Computed values

intermetallic AlSc2Zr [P4/mmm, No. 123], on the lattice of MgSc2Zr by LDA => theoretical band gap 0.00 eV
lutetium bismuth telluride Lu2BiTe [R-3m, No. 166] by PBEsol => formation energy -0.95 eV/atom